{"formula": "palladium", "xc": "r²SCAN+D3", "spin magnetic moment of Pd [μB]": 0.43}